Relaxed structures from a DFT study of these cases:
- an O vacancy with added N near the interface of orthorhombic Hf0.5Zr0.5O2(100) on amorphous Al2O3
- an O vacancy near the interface of orthorhombic Hf0.5Zr0.5O2(100) on amorphous Al2O3

They can include metastable forms and reference structures, such as a clean host or a free molecule. Learned potentials proposed many of the starting structures, and made any amorphous part.

A periodic cell (Al54Hf25NO180Zr25, charge -1), relaxed in r2SCAN:
285
Lattice="11.3069 0 0 0.0483 11.343 0 0 0 24.4208" pbc="T T T"
O 7.109 3.946 0.015
O 6.189 1.589 0.076
O 3.609 8.173 0.118
O 7.519 8.68 0.116
O 4.478 10.769 0.097
O 1.371 3.396 0.153
O 4.69 4.473 0.22
O 8.616 6.106 0.158
O 10.078 10.062 0.387
O 9.007 2.171 0.522
O 11.126 6.436 0.513
O 1.812 10.974 0.518
Zr 6.422 11.096 0.94
Zr 1.91 1.641 1.131
Zr 8.861 4.24 1.145
Zr 4.14 6.382 1.056
Zr 11.102 8.3 1.234
Hf 1.076 5.06 1.417
Hf 5.542 3.039 1.456
Hf 7.55 7.206 1.506
Hf 3.254 9.729 1.468
Hf 9.879 0.606 1.55
O 3.787 1.821 1.789
O 8.166 10.944 1.959
O 10.651 4.043 2.069
O 1.551 8.597 2.065
O 5.929 6.159 2.224
O 9.441 7.917 2.418
O 0.418 1.135 2.492
O 2.796 5.639 2.529
O 5.096 10.213 2.471
O 7.31 3.41 2.552
O 6.068 1.219 2.697
O 3.87 8 2.735
O 1.635 3.397 2.78
O 8.371 5.668 2.798
O 10.575 10.272 2.869
O 0.376 6.416 3.091
O 7.097 8.536 3.105
O 2.65 10.944 3.119
O 9.398 1.758 3.221
O 4.877 3.935 3.214
Zr 4.355 0.649 3.728
Zr 8.802 9.662 3.715
Zr 11.148 2.898 3.785
Zr 2.118 7.439 3.796
Zr 6.591 5.135 3.874
Hf 7.564 1.851 4.079
Hf 3.075 4.095 4.119
Hf 9.885 6.377 4.077
Hf 5.333 8.667 4.095
Hf 0.808 10.907 4.105
O 3.178 2.031 4.619
O 0.953 8.872 4.645
O 7.718 11.127 4.617
O 10.006 4.346 4.656
O 5.445 6.626 4.694
O 0.153 1.291 5.133
O 2.42 5.838 5.136
O 9.223 8.107 5.092
O 4.693 10.406 5.124
O 6.945 3.541 5.189
O 5.809 1.318 5.375
O 1.319 3.566 5.411
O 8.101 5.845 5.385
O 3.564 8.144 5.386
O 10.377 10.383 5.439
O 8.848 2.033 5.83
O 4.356 4.305 5.838
O 11.139 6.577 5.807
O 6.633 8.866 5.8
O 2.096 11.096 5.835
Zr 1.961 1.804 6.42
Zr 8.757 4.1 6.428
Zr 4.239 6.385 6.422
Zr 11.019 8.647 6.418
Zr 6.519 10.922 6.405
Hf 9.992 0.63 6.734
Hf 0.978 5.166 6.738
Hf 7.78 7.441 6.722
Hf 5.504 2.893 6.759
Hf 3.275 9.72 6.753
O 3.796 1.732 7.292
O 10.596 4.008 7.296
O 6.094 6.271 7.25
O 1.554 8.6 7.292
O 8.333 10.835 7.297
O 0.468 1.13 7.743
O 2.751 5.679 7.73
O 7.272 3.434 7.778
O 9.541 7.963 7.762
O 5.064 10.226 7.803
O 6.155 1.179 8.046
O 8.463 5.695 7.998
O 3.922 7.982 8.009
O 10.665 10.225 8.043
O 1.619 3.418 8.064
O 7.18 8.534 8.445
O 9.413 1.795 8.479
O 4.901 4.003 8.492
O 0.396 6.32 8.454
O 2.699 10.827 8.504
Zr 6.635 5.188 9.033
Zr 2.148 7.429 9.032
Zr 4.402 0.611 9.077
Zr 11.118 2.89 9.071
Zr 8.85 9.742 9.11
Hf 0.839 10.849 9.317
Hf 7.624 1.876 9.435
Hf 3.102 4.055 9.38
Hf 9.906 6.414 9.362
Hf 5.41 8.627 9.423
O 5.386 6.577 9.83
O 3.192 2.009 9.933
O 0.953 8.839 9.92
O 7.748 11.215 9.947
O 10.059 4.388 9.978
O 0.215 1.226 10.315
O 2.447 5.787 10.265
O 6.987 3.608 10.381
O 9.334 8.134 10.418
O 4.781 10.368 10.503
O 8.069 5.917 10.56
O 10.335 10.463 10.639
O 5.721 1.38 10.734
O 1.324 3.524 10.746
O 3.558 8.139 10.691
O 6.829 8.935 10.994
O 8.894 2.057 11.163
O 4.354 4.304 11.207
O 11.145 6.62 11.192
O 2.149 10.956 11.207
Zr 1.894 1.582 11.562
Zr 4.123 6.359 11.646
Zr 8.643 4.205 11.684
Zr 11.096 8.782 11.671
Zr 6.521 10.915 11.778
Hf 0.841 5.092 11.934
Hf 7.907 7.467 11.971
Hf 10 0.63 12.193
Hf 5.372 2.843 12.164
Hf 3.508 9.65 12.191
O 5.939 6.875 12.355
O 10.483 4.136 12.647
O 8.482 10.67 12.71
O 3.48 1.987 12.752
O 2.409 5.957 12.773
O 1.509 8.546 12.827
O 0.383 1.651 12.958
O 7.06 3.615 12.968
O 8.418 5.774 13.114
O 9.699 8.113 13.125
O 11.121 10.383 13.131
O 6.486 1.205 13.223
N 5.306 10.13 13.312
O 3.861 7.796 13.439
O 9.366 1.988 13.854
Al 10.923 2.982 13.946
O 1.386 3.872 13.925
Al 5.673 7.811 13.939
O 7.419 8.263 13.853
O 2.829 10.479 13.948
O 4.421 3.821 14.128
Al 2.132 7.202 14.065
Al 8.692 9.519 14.101
Al 7.721 2.555 14.245
Al 2.919 2.893 14.191
Al 1.185 9.909 14.213
O 0.312 6.361 14.448
Al 6.322 0.224 14.736
Al 7.682 5.644 14.711
Al 10.147 7.311 14.714
O 5.946 6.08 14.786
Al 4.229 9.988 15.024
Al 4.486 5.183 15.199
O 1.581 8.419 15.319
O 7.788 10.544 15.276
O 8.026 4.031 15.363
Al 0.957 4.957 15.394
O 2.778 5.847 15.373
O 10.039 9.007 15.417
O 6.923 1.715 15.536
O 2.371 2.065 15.542
O 5.265 8.512 15.527
O 10.78 3.869 15.574
O 8.908 6.528 15.728
O 0.75 10.959 15.666
O 5.007 0.005 15.868
Al 1.67 0.876 16.507
Al 9.304 3.954 16.601
O 3.235 9.934 16.551
Al 11.004 9.926 16.608
O 4.453 4.863 16.948
Al 6.12 8.132 17.018
Al 2.215 8.634 16.969
Al 8.194 10.294 16.969
Al 7.288 1.944 17.189
O 1.17 5.207 17.212
O 9.05 2.301 17.251
O 7.863 8.604 17.329
O 6.635 6.438 17.436
Al 2.927 5.65 17.458
O 9.811 10.881 17.466
Al 4.343 11 17.51
Al 8.547 6.845 17.641
O 0.476 1.394 17.74
O 7.311 0.267 17.81
O 3.086 7.367 17.79
O 0.713 9.144 17.835
O 2.786 0.631 17.876
Al 5.945 4.827 17.908
O 5.348 9.404 17.944
O 6.436 3.174 17.977
O 8.936 5.036 17.967
Al 10.113 1.209 18.145
O 10.317 7.109 18.253
Al 0.209 5.815 18.586
O 5.045 0.261 19.04
Al 1.63 1.07 19.178
O 3.095 5.323 19.29
Al 11.337 8.3 19.312
Al 6.882 0.069 19.506
O 1.196 6.96 19.5
Al 4.974 9.213 19.619
O 5.837 4.938 19.671
O 7.965 6.789 19.722
O 10.149 2.048 19.753
O 1.639 2.823 19.752
O 10.818 4.69 19.751
Al 3.043 7.22 19.757
O 3.195 9.188 19.841
Al 9.012 5.109 19.939
O 4.968 7.47 19.88
O 0.513 11.168 19.985
O 8.702 0.112 20.137
O 9.82 8.876 20.138
Al 3.021 3.863 20.235
O 4.416 2.817 20.305
O 8.104 3.665 20.317
Al 6.29 6.453 20.339
O 6.766 1.604 20.395
Al 0.032 3.154 20.394
Al 6.248 3.356 20.417
O 6.389 9.978 20.382
O 2.74 0.534 20.529
Al 4.423 1.067 20.459
Al 8.562 1.928 20.65
Al 10.225 10.572 20.666
Al 2.033 10.226 20.75
O 0.816 8.912 20.976
Al 8.892 7.673 21.138
O 9.312 5.967 21.558
O 3.03 7.153 21.812
O 2.49 4.274 21.933
O 4.984 0.289 21.984
O 7.743 8.692 22.049
O 0.172 2.73 22.11
O 6.41 6.254 22.077
Al 6.305 10.29 22.122
O 6.174 3.527 22.248
O 8.699 2.053 22.422
O 0.458 6.33 22.443
Al 0.266 8.09 22.415
O 2.768 10.079 22.422
O 10.296 10.541 22.42
Al 2.119 5.881 22.645
O 5.286 8.884 22.578
Al 3.581 8.537 22.808
Al 1.753 2.959 22.902
O 9.863 7.962 22.906
Al 3.618 0.125 23.115
Al 6.586 7.772 23.117
Al 7.214 2.497 23.334
Al 10.048 5.982 23.285
O 2.708 1.59 23.382
Al 10.155 2.449 23.431
Al 6.034 4.978 23.391
Al 8.846 9.566 23.41
O 7.426 10.86 23.392
O 10.026 4.21 23.77
O 0.814 8.915 23.836
Al 0.246 10.659 23.823
O 11.14 1.078 24.226
O 5.912 6.675 24.333
O 2.416 5.824 24.375

A periodic cell (Al54Hf25NO180Zr25, charge -1), relaxed in r2SCAN:
285
Lattice="11.3069 0 0 0.0483 11.343 0 0 0 24.4208" pbc="T T T"
O 7.113 3.951 0.011
O 6.191 1.595 0.068
O 1.372 3.404 0.147
O 3.618 8.18 0.114
O 7.526 8.692 0.12
O 4.487 10.777 0.099
O 4.696 4.482 0.213
O 8.617 6.114 0.151
O 10.086 10.074 0.389
O 9.014 2.175 0.522
O 11.127 6.443 0.509
O 1.819 10.983 0.522
Zr 6.427 11.101 0.939
Zr 1.909 1.651 1.129
Zr 8.863 4.244 1.139
Zr 4.141 6.386 1.052
Zr 11.103 8.309 1.233
Hf 5.542 3.04 1.447
Hf 1.075 5.063 1.41
Hf 9.881 0.609 1.548
Hf 7.547 7.207 1.502
Hf 3.256 9.732 1.463
O 3.788 1.82 1.785
O 8.17 10.943 1.964
O 10.652 4.043 2.066
O 1.552 8.598 2.065
O 5.929 6.154 2.219
O 9.44 7.915 2.413
O 0.419 1.129 2.489
O 7.309 3.406 2.544
O 2.796 5.634 2.523
O 5.096 10.208 2.471
O 6.068 1.214 2.685
O 3.868 7.995 2.73
O 1.635 3.389 2.764
O 8.368 5.665 2.786
O 10.575 10.264 2.868
O 0.375 6.411 3.084
O 7.094 8.53 3.105
O 2.65 10.934 3.122
O 9.397 1.753 3.217
O 4.875 3.929 3.206
Zr 4.356 0.64 3.721
Zr 8.801 9.655 3.711
Zr 11.149 2.888 3.775
Zr 2.116 7.431 3.79
Zr 6.588 5.128 3.864
Hf 7.561 1.84 4.067
Hf 3.073 4.083 4.105
Hf 9.882 6.368 4.066
Hf 5.328 8.656 4.092
Hf 0.81 10.89 4.101
O 3.171 2.019 4.61
O 10 4.335 4.645
O 0.946 8.856 4.645
O 7.715 11.115 4.619
O 5.435 6.614 4.686
O 0.146 1.273 5.119
O 2.412 5.823 5.124
O 9.213 8.093 5.084
O 4.687 10.393 5.126
O 6.939 3.528 5.175
O 5.799 1.304 5.355
O 1.308 3.55 5.388
O 8.094 5.832 5.369
O 3.555 8.13 5.385
O 10.372 10.363 5.441
O 8.838 2.015 5.823
O 4.345 4.29 5.827
O 11.131 6.563 5.794
O 6.621 8.85 5.802
O 2.092 11.077 5.832
Zr 1.94 1.786 6.402
Zr 8.755 4.085 6.411
Zr 4.226 6.369 6.416
Zr 11.006 8.626 6.414
Zr 6.508 10.908 6.399
Hf 9.972 0.605 6.729
Hf 5.498 2.877 6.735
Hf 0.973 5.145 6.716
Hf 7.77 7.42 6.708
Hf 3.267 9.699 6.753
O 6.084 6.245 7.233
O 3.785 1.709 7.282
O 10.592 3.984 7.281
O 1.538 8.596 7.297
O 8.315 10.803 7.301
O 0.451 1.102 7.715
O 2.741 5.657 7.713
O 7.262 3.413 7.753
O 9.523 7.944 7.752
O 5.054 10.206 7.816
O 6.148 1.161 8.011
O 1.616 3.387 8.035
O 8.455 5.668 7.974
O 3.905 7.962 8.014
O 10.635 10.201 8.061
O 0.388 6.299 8.416
O 7.159 8.492 8.446
O 9.4 1.767 8.471
O 4.894 3.972 8.478
O 2.681 10.807 8.505
Zr 4.375 0.61 9.038
Zr 11.119 2.851 9.05
Zr 6.63 5.162 9.007
Zr 2.118 7.401 9.03
Zr 8.825 9.701 9.12
Hf 9.911 6.375 9.342
Hf 0.826 10.791 9.314
Hf 7.612 1.863 9.403
Hf 3.092 4.015 9.364
Hf 5.403 8.584 9.432
O 5.376 6.548 9.812
O 3.152 1.969 9.922
O 0.92 8.809 9.925
O 7.676 11.188 9.921
O 10.036 4.335 9.957
O 2.44 5.745 10.241
O 0.208 1.172 10.272
O 7.013 3.593 10.34
O 9.327 8.087 10.389
O 8.074 5.885 10.532
O 4.736 10.345 10.542
O 5.69 1.41 10.662
O 1.291 3.488 10.717
O 3.532 8.092 10.686
O 10.249 10.439 10.693
O 6.844 8.911 11.005
O 11.17 6.574 11.114
O 8.862 1.968 11.18
O 4.331 4.263 11.182
O 2.139 10.894 11.23
Zr 1.832 1.532 11.54
Zr 4.106 6.297 11.632
Zr 8.624 4.136 11.657
Zr 11.049 8.751 11.714
Zr 6.45 10.969 11.654
Hf 0.821 5.06 11.905
Hf 7.939 7.373 11.942
Hf 5.304 2.797 12.208
Hf 3.462 9.557 12.181
Hf 9.938 0.549 12.287
O 5.911 6.844 12.324
O 10.456 4.125 12.632
O 3.375 2 12.74
O 8.293 10.682 12.726
O 2.383 5.927 12.755
O 1.529 8.545 12.818
O 0.329 1.644 12.946
O 7.067 3.428 12.951
O 9.729 7.927 13.033
O 8.305 5.656 13.071
O 11.162 10.376 13.127
O 6.024 1.074 13.183
O 3.825 7.738 13.431
N 5.566 9.848 13.401
O 9.358 2.014 13.932
Al 10.926 3.001 13.944
O 1.341 3.885 13.909
Al 5.585 7.712 13.937
Al 7.481 9.658 13.93
O 2.935 10.424 13.945
O 7.434 7.936 13.994
O 4.399 3.793 14.1
Al 2.105 7.168 14.067
Al 2.861 2.921 14.168
Al 1.223 9.9 14.246
Al 7.845 2.793 14.381
O 0.33 6.416 14.476
Al 7.683 5.861 14.722
Al 10.171 7.468 14.739
Al 6.182 0.461 14.822
O 5.888 6.031 14.779
Al 4.28 9.93 15.087
Al 4.466 5.124 15.214
O 1.704 8.422 15.319
O 7.569 10.643 15.338
O 8.026 4.216 15.414
Al 0.944 4.994 15.404
O 2.768 5.789 15.378
O 6.895 1.889 15.511
O 2.379 2.164 15.581
O 10.777 3.908 15.571
O 5.267 8.443 15.571
O 10.251 8.995 15.558
O 0.854 10.998 15.679
O 8.986 6.576 15.759
O 4.91 0.079 15.891
Al 1.701 0.948 16.523
Al 9.331 4.074 16.615
O 3.286 9.911 16.606
Al 11.094 9.989 16.657
Al 8.258 10.325 16.932
O 4.466 4.85 16.967
Al 2.25 8.622 16.993
Al 6.148 8.148 17.062
Al 7.314 1.998 17.199
O 9.064 2.384 17.202
O 1.166 5.222 17.235
O 7.893 8.648 17.32
O 6.679 6.46 17.425
O 9.85 10.963 17.441
Al 2.933 5.634 17.474
Al 8.611 6.904 17.636
Al 4.331 11.019 17.551
O 0.499 1.448 17.747
O 7.363 0.319 17.793
O 3.117 7.35 17.804
O 2.792 0.656 17.892
Al 5.97 4.864 17.909
O 0.791 9.196 17.893
O 6.459 3.208 18.003
O 8.97 5.095 18.006
O 5.394 9.443 17.964
Al 10.129 1.29 18.103
O 10.355 7.147 18.298
Al 0.233 5.843 18.618
O 5.076 0.309 19.031
Al 1.642 1.089 19.199
O 3.109 5.324 19.304
Al 0.071 8.332 19.335
Al 6.907 0.095 19.491
O 1.23 6.98 19.525
Al 5.001 9.223 19.634
O 10.146 2.078 19.73
O 5.859 4.971 19.671
O 7.98 6.835 19.735
O 1.649 2.835 19.772
O 10.839 4.714 19.777
Al 3.071 7.225 19.765
O 4.995 7.484 19.878
O 3.228 9.205 19.852
Al 9.031 5.144 19.952
O 0.535 11.201 20.011
O 8.707 0.133 20.159
O 9.851 8.911 20.152
O 4.434 2.84 20.309
O 8.123 3.695 20.324
Al 3.032 3.871 20.251
O 6.779 1.63 20.388
Al 0.036 3.168 20.397
Al 6.265 3.384 20.406
Al 6.317 6.476 20.35
O 6.407 10.011 20.382
O 2.775 0.549 20.532
Al 4.457 1.091 20.466
Al 8.57 1.951 20.651
Al 10.239 10.608 20.674
Al 2.061 10.245 20.758
O 0.847 8.934 20.992
Al 8.91 7.707 21.14
O 9.323 5.998 21.565
O 3.057 7.158 21.815
O 2.495 4.284 21.942
O 5.011 0.311 21.992
O 0.174 2.73 22.109
O 6.429 6.271 22.085
O 7.756 8.719 22.054
Al 6.332 10.307 22.122
O 6.183 3.546 22.241
O 8.704 2.067 22.422
O 0.469 6.35 22.444
Al 0.278 8.11 22.421
O 2.79 10.095 22.429
O 10.313 10.561 22.428
Al 2.128 5.895 22.645
O 5.304 8.902 22.573
Al 3.6 8.549 22.805
Al 1.756 2.965 22.899
O 9.875 7.985 22.917
Al 3.639 0.142 23.115
Al 6.6 7.789 23.122
Al 7.213 2.506 23.325
Al 10.056 5.998 23.289
O 2.717 1.599 23.382
Al 10.16 2.457 23.434
Al 6.044 4.991 23.39
Al 8.859 9.584 23.414
O 7.444 10.877 23.401
O 10.032 4.22 23.767
O 0.826 8.929 23.844
Al 0.26 10.672 23.827
O 11.151 1.09 24.23
O 5.917 6.69 24.335
O 2.417 5.834 24.375

A periodic cell (Al54Hf25NO180Zr25, net moment 1 μB), relaxed in r2SCAN:
285
Lattice="11.3069 0 0 0.0483 11.343 0 0 0 24.4208" pbc="T T T"
O 6.194 1.591 0.096
O 7.1 3.966 0.061
O 3.609 8.184 0.111
O 7.499 8.704 0.117
O 4.476 10.773 0.095
O 1.381 3.409 0.166
O 4.681 4.481 0.224
O 8.613 6.124 0.16
O 10.067 10.084 0.377
O 8.949 2.174 0.473
O 11.12 6.451 0.517
O 1.803 10.988 0.52
Zr 6.415 11.093 0.942
Zr 1.906 1.65 1.139
Zr 8.859 4.262 1.15
Zr 4.135 6.39 1.052
Zr 11.092 8.325 1.225
Hf 1.07 5.071 1.418
Hf 9.863 0.623 1.543
Hf 5.536 3.043 1.46
Hf 7.538 7.222 1.503
Hf 3.244 9.735 1.463
O 3.782 1.823 1.8
O 8.163 10.95 1.961
O 10.647 4.03 2.061
O 1.542 8.595 2.06
O 5.923 6.171 2.227
O 9.437 7.927 2.416
O 0.406 1.142 2.493
O 2.792 5.643 2.529
O 5.084 10.216 2.471
O 7.306 3.416 2.567
O 6.062 1.219 2.701
O 3.861 8.004 2.732
O 1.628 3.401 2.784
O 8.365 5.678 2.795
O 10.572 10.279 2.85
O 0.369 6.402 3.101
O 7.091 8.544 3.11
O 2.639 10.945 3.118
O 9.386 1.766 3.208
O 4.872 3.94 3.22
Zr 4.348 0.65 3.723
Zr 8.802 9.668 3.708
Zr 11.142 2.901 3.782
Zr 2.11 7.435 3.789
Zr 6.586 5.139 3.868
Hf 7.552 1.855 4.074
Hf 3.067 4.095 4.115
Hf 9.876 6.382 4.075
Hf 5.323 8.665 4.09
Hf 0.799 10.908 4.094
O 3.165 2.03 4.62
O 0.938 8.869 4.638
O 7.709 11.126 4.617
O 9.992 4.347 4.654
O 5.434 6.624 4.697
O 0.144 1.289 5.131
O 2.409 5.835 5.136
O 9.212 8.109 5.093
O 4.685 10.403 5.126
O 6.935 3.545 5.197
O 5.797 1.319 5.365
O 1.305 3.564 5.409
O 8.09 5.848 5.386
O 3.551 8.14 5.382
O 10.363 10.383 5.422
O 8.839 2.034 5.826
O 4.341 4.301 5.843
O 11.124 6.574 5.813
O 6.616 8.858 5.812
O 2.082 11.089 5.835
Zr 1.951 1.8 6.409
Zr 8.748 4.1 6.418
Zr 4.227 6.38 6.415
Zr 11.009 8.643 6.399
Zr 6.512 10.919 6.39
Hf 9.985 0.629 6.719
Hf 5.499 2.891 6.747
Hf 0.966 5.159 6.731
Hf 7.763 7.437 6.723
Hf 3.262 9.712 6.744
O 3.791 1.724 7.287
O 10.584 3.996 7.297
O 6.083 6.266 7.256
O 1.542 8.586 7.289
O 8.331 10.817 7.287
O 0.46 1.122 7.743
O 2.737 5.67 7.728
O 7.267 3.426 7.783
O 9.53 7.962 7.768
O 5.055 10.216 7.806
O 6.162 1.164 8.018
O 8.453 5.689 8.001
O 3.907 7.971 8.007
O 10.669 10.213 8.021
O 1.612 3.404 8.055
O 9.405 1.774 8.479
O 4.898 3.992 8.494
O 0.376 6.301 8.46
O 7.171 8.522 8.476
O 2.689 10.814 8.505
Zr 4.399 0.609 9.044
Zr 6.626 5.178 9.029
Zr 2.125 7.41 9.018
Zr 11.109 2.878 9.056
Zr 8.873 9.724 9.069
Hf 0.829 10.835 9.305
Hf 7.607 1.879 9.414
Hf 3.093 4.04 9.368
Hf 9.886 6.404 9.365
Hf 5.383 8.621 9.412
O 5.377 6.572 9.836
O 3.184 1.99 9.919
O 0.923 8.821 9.918
O 7.728 11.178 9.928
O 10.045 4.37 9.985
O 0.187 1.205 10.317
O 2.428 5.764 10.259
O 6.996 3.604 10.385
O 9.288 8.127 10.429
O 4.747 10.379 10.52
O 8.062 5.897 10.563
O 10.313 10.443 10.63
O 5.744 1.389 10.673
O 1.306 3.509 10.733
O 3.533 8.116 10.678
O 6.719 8.895 11.067
O 8.871 2.017 11.17
O 4.334 4.268 11.209
O 11.118 6.612 11.205
O 2.111 10.928 11.202
Zr 1.886 1.578 11.53
Zr 4.119 6.317 11.625
Zr 8.641 4.177 11.676
Zr 11.066 8.765 11.663
Zr 6.558 10.93 11.687
Hf 0.836 5.082 11.925
Hf 7.864 7.427 11.97
Hf 3.43 9.615 12.136
Hf 10.025 0.625 12.181
Hf 5.36 2.792 12.186
O 5.931 6.729 12.393
O 3.443 1.977 12.739
O 10.479 4.118 12.654
O 8.454 10.697 12.712
O 2.4 5.973 12.758
O 1.525 8.55 12.805
O 0.41 1.641 12.949
O 7.106 3.452 12.991
O 8.372 5.731 13.129
O 9.642 8.101 13.132
O 11.12 10.361 13.116
O 6.142 1.048 13.164
O 3.898 7.802 13.418
N 5.312 10.127 13.351
O 7.327 8.275 13.821
O 9.434 1.962 13.882
O 1.388 3.89 13.902
O 2.86 10.466 13.928
Al 10.976 2.976 13.953
Al 5.659 7.615 14.003
O 4.414 3.777 14.138
Al 2.138 7.196 14.062
Al 8.653 9.503 14.083
Al 2.894 2.874 14.179
Al 1.197 9.921 14.207
Al 7.888 2.647 14.343
O 0.315 6.372 14.455
Al 6.321 0.208 14.739
Al 10.158 7.333 14.728
Al 7.72 5.639 14.763
O 5.959 5.987 14.845
Al 4.22 9.946 15.056
Al 4.466 5.113 15.235
O 1.605 8.427 15.304
O 7.763 10.51 15.268
O 6.988 1.696 15.45
O 8.116 4.051 15.424
Al 0.974 4.967 15.402
O 2.783 5.838 15.355
O 10.038 9.023 15.398
O 2.304 2.091 15.538
O 5.249 8.455 15.53
O 10.821 3.853 15.595
O 0.755 10.965 15.649
O 8.906 6.573 15.734
O 5.053 11.338 15.864
Al 1.626 0.899 16.52
O 3.233 9.934 16.565
Al 10.998 9.941 16.594
Al 9.382 3.916 16.682
O 4.422 4.848 16.982
Al 6.104 8.121 17.048
Al 2.21 8.634 16.973
Al 8.183 10.275 16.961
Al 7.303 1.929 17.136
O 1.172 5.236 17.221
O 9.06 2.265 17.289
O 7.845 8.595 17.339
O 6.635 6.424 17.45
Al 2.923 5.661 17.502
O 9.791 10.857 17.451
Al 4.33 11.019 17.515
Al 8.551 6.854 17.667
O 7.274 0.26 17.757
O 0.431 1.366 17.765
O 3.1 7.38 17.79
O 0.712 9.163 17.821
O 2.772 0.656 17.863
O 6.445 3.186 17.851
Al 5.936 4.816 17.915
O 5.344 9.42 17.946
O 8.997 5.048 17.986
Al 10.072 1.143 18.256
O 10.319 7.146 18.254
Al 0.207 5.851 18.592
O 5.04 0.294 19.034
Al 1.618 1.094 19.177
O 3.103 5.351 19.32
Al 11.335 8.332 19.308
Al 6.877 0.109 19.465
O 1.206 6.999 19.488
Al 4.997 9.225 19.63
O 1.664 2.853 19.744
O 5.846 4.914 19.677
O 7.976 6.791 19.721
O 10.186 2.13 19.782
O 10.847 4.747 19.789
Al 3.05 7.246 19.775
O 4.99 7.48 19.874
O 3.216 9.206 19.856
O 8.788 0.187 19.976
Al 9.034 5.132 19.963
O 0.508 11.185 19.979
O 9.813 8.899 20.141
O 4.436 2.83 20.347
O 8.102 3.704 20.323
Al 3.043 3.882 20.253
Al 6.297 6.441 20.336
O 6.805 1.623 20.376
Al 0.074 3.21 20.416
O 6.423 10.02 20.367
O 2.73 0.553 20.522
Al 4.41 1.079 20.461
Al 6.262 3.366 20.501
Al 8.592 1.983 20.633
Al 10.235 10.589 20.66
Al 2.038 10.244 20.751
O 0.811 8.939 20.974
Al 8.892 7.692 21.145
O 9.306 5.99 21.577
O 3.027 7.176 21.808
O 2.509 4.299 21.944
O 4.981 0.299 21.974
O 7.734 8.7 22.047
O 0.209 2.764 22.125
O 6.398 6.249 22.078
Al 6.305 10.31 22.113
O 6.224 3.508 22.303
O 8.735 2.059 22.4
O 0.457 6.351 22.444
Al 0.263 8.11 22.412
O 2.764 10.103 22.424
O 10.277 10.574 22.411
Al 2.118 5.905 22.647
O 5.282 8.899 22.553
Al 3.578 8.56 22.804
Al 1.783 2.986 22.92
O 9.861 7.989 22.91
Al 3.624 0.141 23.118
Al 6.573 7.78 23.109
Al 10.049 6.002 23.296
O 2.722 1.607 23.395
Al 7.302 2.485 23.415
Al 10.177 2.47 23.415
Al 6.04 4.975 23.409
Al 8.835 9.585 23.407
O 7.428 10.882 23.378
O 10.022 4.225 23.775
O 0.808 8.941 23.83
Al 0.237 10.683 23.818
O 11.134 1.103 24.233
O 5.911 6.685 24.335
O 2.407 5.841 24.377
